Calculated properties

| formula | symmetry | experiment | theory | result |
|---|---|---|---|---|
| pyrite-type RhSe2 | Pa-3 | - | DFT-r2SCAN | reflectivity (450 nm) 48 %; reflectivity (550 nm) 46 %; reflectivity (633 nm) 34 %; reflectivity (650 nm) 31 % |
| KBr | Pm-3m | KBr (Fm-3m): band gap = 7.4 eV; KBr (phase not stated): band gap = 7.4 eV (single crystal, direct) | DFT-HSE06 | calculated smallest direct gap 5.63 eV; calculated band-gap energy (incl. SOC) 5.30 eV |
| C12H14N2O4SZn | P-1 | - | r2SCAN+rVV10 | electron density-of-states effective mass 4.4 m_0; effective density of states in the conduction band at 300 K 2.3e+20 cm^-3; energy separation to the next conduction band 0.05 eV; mh* 13 m_0; mdh* 11 m_0; effective density of states in the valence band at 300 K 8.7e+20 cm^-3 |
| TaNbWMo | No. 99 | - | DFT-r2SCAN | density of states at the Fermi level with spin-orbit coupling 0.59 per eV per atom |
| Rb2TlMg2Br7 | No. 139 | - | r2SCAN+rVV10 shifted to the HSE06 gap | threshold energy for direct absorption of 1 per micrometer 5.04 eV; calculated energy difference ΔE (absorption onset minus band gap) 0.48 eV; threshold energy for direct absorption of 10 per micrometer 5.41 eV; optical absorption coefficient for vertical transitions at a wavelength of 589 nm 0.00 per μm; ideal solar cell efficiency for a 0.5 μm thick absorber with direct absorption only 0.0 % |
| BaIrZnAl2 | P4/mmm | - | DFT-r2SCAN | magnetic moment 0.09 μB per atom |
| Rb2Mg5Tl3 | No. 139 | - | DFT-r2SCAN | average net Bader charge per Rb atom 0.68 e; average net Bader charge per Mg atom 1.21 e; average net Bader charge per Tl atom -2.47 e |
| LaMgRh4 | No. 216 | - | DFT-r2SCAN | principal EFG component Vzz at the La site 0.00 ×10²¹ V/m²; principal EFG component Vzz at the Mg site 0.00 ×10²¹ V/m²; principal EFG component Vzz at the Rh site -3.57 ×10²¹ V/m²; EFG asymmetry parameter η at the Rh site 0.00 |